First-principles data

At the r²SCAN-D4//PBE0-D3(BJ) level, gaseous Al(CH3CH2CH2CH2)(CH3)2 (10 Pa in 100 Pa N2) (remark: not checked against measurements) shows an equilibrium monomer fraction at 100 °C (log10, fraction of formula units) of 0.0, an equilibrium monomer fraction at 200 °C (log10, fraction of formula units) of 0.0, an equilibrium monomer fraction at 300 °C (log10, fraction of formula units) of 0.0 and an equilibrium monomer fraction at 400 °C (log10, fraction of formula units) of 0.0.